Simulation summary

At the HSE06 on r²SCAN geometries level, an O atom (of a hydroxyl; neighbours Ga at 1.91 Å (which has 4 O), In at 2.23 Å (6 O); H at 0.995 Å; 1.0 Å from the defect) at interstitial H (charge -1; as a hydroxyl; nearest metals Ga at 2.3 Å, In at 2.7 Å, In at 2.8 Å, In at 2.9 Å and In at 3.1 Å) in indium gallium oxide (amorphous, 3 In per 1 Ga) (remark: such values missed their lab check; a learned potential made the glass; metals trap two of the electrons, and in HSE06 such forms are almost never as stable as charge +1; includes a lasting rearrangement of the glass; the sign means little, as η is near 1) shows a C_Q (e²qQ/h) of ¹⁷O of -3.39 MHz and a quadrupole asymmetry parameter η of 0.93.